Simulation summary

Formula, Space group, Case, Theory, Remark, Result
4H-Ag, -, -, DFT-PBEsol, -, average DOS within approximately ±0.4 eV of the Fermi level 0.259 states/eV per atom
BaCaWO3F4, Cc, -, PET-OMAD-S (machine-learned potential), -, incompressibility 50 GPa
CrAu8Ag2, P-1, "(001) surface, 7.6 Å film", HISS, not the ground state, magnetic moment per atom 0.41 μ_B/atom
ScAu2Zn2Ga, P-3m1, "(11-20) surface, 6.7 Å film", DFT-PBEsol, -, E_surf 1.12 J/m2